Task: estimate the r2SCAN+rVV10 result for the band of the bend of CH bonded to two C and Ru (mixed with the C-C stretch of CH3 bonded to C; C-C stretch of CH2 bonded to C and Ru; the higher in wavenumber of 2 such; one mode per cell) at the reacting site after the step O-H* + Ru(EtCp)(dmpd) → O-Ru(dmpd)* + EtCpH (dmpd = 2,4-dimethylpentadienyl) on α-cristobalite SiO2(101) with 4.9 single silanols per nm² (1.6 nm² cell) (remark: not checked against measurements; the product may have lower forms).
Answer: integrated IR absorption intensity per cell, polarised along the surface normal 0.0 km/mol

Task: estimate the DFT (PBEsol) result for the band of the antisymmetric deformation of GeH3 bonded to Ge (2 modes per cell) at the reacting site after the step Ge2H6(g) → Ge2H5* + H* (at the two atoms of one dimer (bare Si and bare Ge)) on Si (001) (2×1 phase, H-capped elsewhere) (supercell cross-section 2.4 nm²) (remark: not checked against measurements; the product may have lower forms; rough, from few k-points).
Answer: integrated IR absorption intensity per cell, summed over both in-plane polarisations 48 km/mol

Task: estimate the rev-vdW-DF2 result for the band of the rock of CH3 bonded to N (the 3rd highest in wavenumber of 3 such; 4 modes per cell) at the reacting site before the step N-Hf(NH2)(NMe2)2* + NH3 → N-Hf(NH2)2(NMe2)* + HNMe2 (earlier: Hf(NMe2)4 binds at N-H and loses NMe2 as HNMe2, then NH3 replaces the grafted group's NMe2 with NH2, releasing HNMe2) on NH₂/NH-terminated β-Si₃N₄(0001) (6.0 NH₂ nm⁻², 6.0 NH nm⁻²) (supercell cross-section 1.5 nm²) (remark: not checked against measurements).
Answer: integrated IR absorption intensity per cell, polarised along the surface normal 1.7 km/mol

Q: What does rev-vdW-DF2 give for the band of the O-Zn stretch of Zn bonded to two O (mixed with the In-O stretch of O bonded to Ga, In and Zn; one mode per cell) at the reacting site after the step O-H* + O-ZnEt* → (O)2Zn* + C2H6 (earlier: ZnEt2 binds at O-H and loses Et as C2H6) on InGaZnO₄ (amorphous, surface OH: 6.9 nm⁻²) (supercell cross-section 1.2 nm²) (remark: not checked against measurements; one small patch, and a learned potential made the glass; the product may have lower forms)?
A: The integrated IR absorption intensity per cell, polarised along the surface normal is 24 km/mol.

Q: What does r2SCAN+rVV10 give for the band of the bend of IrH bonded to 9 Ir and Si (the higher in wavenumber of 2 such; one mode per cell) at the reacting site before the step SiH2Cl* → SiH2* + Cl* (earlier: SiH2Cl2 dissociates at its bond to Cl) on bare (111)-oriented Ir (supercell cross-section 1.0 nm²) (remark: not checked against measurements; one H had left the Si atom beforehand, which the equation doesn't show)?
A: The integrated IR absorption intensity per cell, polarised along the surface normal is 3.5 km/mol.

Task: estimate the rev-vdW-DF2 result for the band of the Ge-S stretch of SH bonded to Ge (2 modes per cell) at the reacting site before the step S-H* + MoO2Cl2 → S-MoO2Cl* + HCl on 2×1-reconstructed (100) face of germanium with each row consisting of identically oriented SH–Ge–Ge–H dimers (supercell cross-section 1.3 nm²) (remark: not checked against measurements).
Answer: integrated IR absorption intensity per cell, polarised along the surface normal 9.3 km/mol